First-principles data

W/o-Hf0.5Zr0.5O2/W stack in short circuit ((001)-oriented Pca2_1 film, (110)-oriented metal), 8 cation planes thick, ordered alloy, bcc W strained to fit the film, abrupt single-domain model, polarization counted from cubic fluorite, with 1/2 O removed and 1/2 N added for each outermost cation at its top interface, polarized away from the top interface
functional: RPBE on r2SCAN+rVV10 geometries
remark: the same calculation in HSE06 missed its lab check
electron barrier (interface that the polarization points away from): 1.49 eV
electron barrier (interface that the polarization points toward): 1.70 eV
hole barrier (interface that the polarization points away from): 2.68 eV
hole barrier (interface that the polarization points toward): 2.48 eV